With DD-PBE0 on HSE06 geometries, we obtain for an Al-on-Si substitution adjacent to a Sc-on-Si substitution in 4H-SiC (No. 186) (4H polytype, charge -1, spin 1/2, on the hexagonal site of Si and the quasi-cubic site of Si, about Cs symmetry, nucleus: Si with 4 C at 1.87 to 1.89 Å, 4.5 Å from the atom with the most spin, mean of 2 alike) (remark: the isotropic part lacks core polarization) an isotropic ²⁹Si hyperfine coupling a of -6.62 MHz and an axial ²⁹Si hyperfine coupling b (A∥ = a + 2b) of -2.10 MHz. Calculations on substitutional Bi adjacent to substitutional Zn in diamond cubic Si (charge 0, spin 1/2, about Cs symmetry, nucleus: Si with 4 Si at 2.35 to 2.36 Å, 3.76 Å from the atom with the most spin) with r2SCAN on HSE06 geometries (remark: probably depends on the cell's size; the isotropic part lacks core polarization) yield an isotropic ²⁹Si hyperfine coupling a of -13.0 MHz and an axial ²⁹Si hyperfine coupling b (A∥ = a + 2b) of -4.30 MHz.